Simulation summary

Compound & Symmetry & Method & Remark & Magnetic moment [μB/atom] \\
\hline
CdBe$_{3}$Se$_{4}$ & #4 & r2SCAN+rVV10 & - & 0.0 \\
Ag21Cu3Si7BO32 & R3 & r2SCAN meta-GGA & - & 0.1 \\
InSbO2F4 & C2/m & r2SCAN+rVV10 & - & 0.0 \\
CsSc$_{26}$C$_{20}$ & #225 & r2SCAN meta-GGA & the magnetic order is undecided & 0.0 \\
Zr$_{4}$As$_{2}$O$_{13}$ & #5 & r2SCAN meta-GGA & - & 0.0 \\
Co$_{3}$CuGe$_{4}$ & #6 & r2SCAN meta-GGA & the magnetic order is undecided & 0.0 \\
KSc6Zr2N9 & Cmmm & r2SCAN meta-GGA & - & 0.0 \\
Cs₁₆Ag₇In₈RhCl₄₈ & Fm3̄m & HSEsol & the magnetic order is undecided & 0.0 \\
K2Zr5Pt4Sn3Bi2Te2 & I-4m2 & r2SCAN+rVV10 & - & 0.0 \\
Zr$_{12}$PtC$_{8}$Bi$_{8}$ & #166 & r2SCAN meta-GGA & - & 0.0 \\
BaLaIrH$_{6}$Te & #10 & r2SCAN meta-GGA & - & 0.0 \\
MgCuAs & #129 & r2SCAN meta-GGA & - & 0.0 \\
Ti$_{5}$TcO$_{12}$ & #113 & r2SCAN meta-GGA & - & 0.0 \\
BiTaO$_{4}$ & #15 & r2SCAN meta-GGA & - & 0.0 \\
OsW$_{7}$O$_{24}$ & #1 & HSE06 hybrid DFT & - & 0.0 \\
Fe$_{3}$GaSe$_{2}$ & #194 & r2SCAN meta-GGA & the magnetic order is undecided & 1.4 \\
InGaP$_{2}$ & #112 & r2SCAN meta-GGA & - & 0.0 \\
Hf7Ge16SiO48 & P2 & HSE06 hybrid DFT & - & 0.0 \\
La$_{2}$PdGa & #74 & r2SCAN meta-GGA & - & 0.0 \\
Sr5Rh16O32 & P1 & r2SCAN meta-GGA & the magnetic order is undecided & 0.0 \\
Ta$_{16}$S$_{31}$ & #160 & r2SCAN meta-GGA & - & 0.0 \\
KCuTe & P63/mmc & HSE06 hybrid DFT & - & 0.0 \\
HfGe$_{2}$Se$_{2}$ & #129 & r2SCAN+rVV10 & - & 0.0 \\
Ca$_{2}$In$_{2}$O$_{5}$ & #62 & HSE06 hybrid DFT & - & 0.0 \\
NaGdTiO$_{4}$ & #57 & r2SCAN meta-GGA & - & 0.0 \\
(COS)(PF$_{5}$)$_{7}$ & #156 & r2SCAN+rVV10 & - & 0.0 \\
MgCO3 & R32 & r2SCAN+rVV10 & - & 0.0 \\
NaLiBi$_{2}$O$_{6}$ & #14 & HSE06 hybrid DFT & - & 0.0 \\
Fe$_{2}$Co$_{2}$Al$_{7}$ & #12 & r2SCAN meta-GGA & - & 0.5 \\
Y$_{2}$Cu$_{5}$Be$_{2}$Al$_{3}$ & #10 & r2SCAN meta-GGA & - & 0.0 \\
KCoGa$_{4}$ & #51 & r2SCAN+rVV10 & - & 0.0 \\
LiCoP & #62 & r2SCAN meta-GGA & - & 0.0 \\